Sr2MgTe3 (space group Pnma) by r2SCAN+rVV10 -> me*[010] 0.27 m₀, electron effective mass along the a axis 0.47 m₀, effective mass of electrons along the crystallographic c axis 0.74 m₀
CdRb₂CsCl₅ (space group No. 140) by r2SCAN+rVV10 -> DOS effective mass md* of the conduction band 0.55 m₀, effective density of states in the conduction band at room temperature 1e+19 cm^-3, CB1–CB2 separation 0.95 eV, mh* 6.6 m₀, hole DOS mass mdh 7.8 m₀, effective DOS Nv (T = 300 K) 5.4e+20 cm^-3
Ga₅Co₆Ti (space group No. 65) by r²SCAN -> maximum spin moment within an atomic sphere 0.88 μB
GaPt₆Ni₅ (space group No. 65) by r²SCAN -> magnetization M 0.51 Bohr magnetons per atom
La3Pt2Sn7 (space group Cmmm) by r²SCAN -> ε′(633 nm) -2.6, imaginary part of the dielectric function at 633 nm 22
SnSrNa₂S₄ (space group No. 161) by r²SCAN -> elastic constant C11 51.1 GPa, elastic constant C12 18.1 GPa, elastic constant C13 17.2 GPa, elastic constant C33 68.6 GPa, elastic constant C44 15.1 GPa, elastic constant C14 -2.1 GPa
Re₄Sr₇O₁₉ (space group No. 12) by r²SCAN -> elastic constant C11 190 GPa, elastic constant C12 68.9 GPa, elastic constant C13 71.5 GPa, elastic constant C22 212 GPa, elastic constant C23 74.0 GPa, elastic constant C33 220 GPa
TmTb₂Na₃S₆ (space group No. 12) by r²SCAN -> electron effective mass 0.55 m₀
AgIrRb₂H₆ (space group No. 164) by r2SCAN shifted to the HSE06 gap -> long-wavelength refractive index 1.87, electronic dielectric constant 3.49, RI at 589 nm 1.92, birefringence in the long-wavelength limit 0.186, birefringence value (Δn) at λ = 589 nm 0.227, reciprocal dispersive power 21
RaPb2O2Te (space group P21/m) by r2SCAN+rVV10 -> mean atomic volume 27.3 Å3/atom
AcTl₂SbTe₄ (space group No. 10) by r2SCAN+rVV10 shifted to the HSE06 gap -> computed E_onset − Eg 0.90 eV, direct-transition absorption onset at α = 10 × 10⁴ cm⁻¹ 1.78 eV, direct absorption coefficient at 589 nm 64 per μm, theoretical maximum power conversion efficiency of a 0.5 μm thick solar cell from direct absorption 6.0 %
AcLiOS (space group No. 129) by r²SCAN -> O-site Vzz 0.83 ×10²¹ V/m², ηQ(O) 0.00, magnitude of e²qQ/h at the O site 0.517 MHz, highest nuclear quadrupole resonance frequency of oxygen 0.155 MHz, S-site Vzz -0.88 ×10²¹ V/m², ηQ(S) 0.00
Ce₃LaCs₄Se₈ (space group No. 166) by r2SCAN+rVV10 -> La-site Vzz 4.87 ×10²¹ V/m², ηQ(La) 0.00, magnitude of e²qQ/h at the La site 24.3 MHz, highest nuclear quadrupole resonance frequency of lanthanum 5.20 MHz
Y6InGe2Se3 (space group C2/m) by r2SCAN+rVV10 -> mean Y Bader volume 16.5 Å^3, mean In Bader volume 37.4 Å^3, mean Ge Bader volume 34.8 Å^3, mean Se Bader volume 32.6 Å^3
PdBa₂Ge₆ (space group No. 164) by r²SCAN -> unscreened Drude plasma energy 3.30 eV, smallest principal Drude plasma energy ħω_p 3.08 eV, lowest plasmon excitation energy 12.49 eV, total solar absorptance of an opaque surface 48 %, daylight transmittance of a 10 nm film 27 %, width of the energy range where the principal components of Re ε differ in sign 0.00 eV
AgZr₂Hf (space group No. 123) by r²SCAN -> Fermi-level density of states g(EF) in the presence of SOC 0.68 per eV per atom
La₄SiN₂ (space group No. 63) by r²SCAN -> imaginary dielectric function ε2 (interband only) at 3 eV 11, imaginary dielectric function ε2 (interband only) at 5 eV 6.3
Sn4Sb3 (space group R-3m) by r2SCAN+rVV10 -> mean atomic volume 29.0 Å3/atom
Mo₂La₄O₁₁ (space group No. 86) by r2SCAN+U -> mean atomic volume 14.1 Å3/atom
Mn₈MgSi₁₀O₃₀ (space group No. 1) by r2SCAN+U -> net magnetization 0.21 T
PtNiTa₄ (space group No. 124) by r²SCAN -> Ta-site Vzz -6.69 ×10²¹ V/m², ηQ(Ta) 0.82, magnitude of e²qQ/h at the Ta site 512 MHz, highest nuclear quadrupole resonance frequency of tantalum 102 MHz, Ni-site Vzz 6.60 ×10²¹ V/m², ηQ(Ni) 0.00
Ni5GeB (space group P4/mmm) by r²SCAN -> bulk modulus B0 227 GPa
Pd3Sn2S2 (space group I213) by r²SCAN -> intensity reflection coefficient at 450 nm 43 %, intensity reflection coefficient at 550 nm 41 %, intensity reflection coefficient at 633 nm 48 %, intensity reflection coefficient at 650 nm 49 %
Sc2MgNb (space group P4/mmm) by r²SCAN -> Drude plasma energy ħΩ_p 3.93 eV, Fermi velocity vF (rms) 3.48 ×10⁵ m/s, product of electrical resistivity ρ and carrier mean free path λ 11.9 ×10⁻¹⁶ Ω m², smallest intraband plasma frequency 3.29 eV, highest plasma frequency ωp in any direction 4.21 eV, figure of merit ρλ along the optimal transport axis 10.7 ×10⁻¹⁶ Ω m²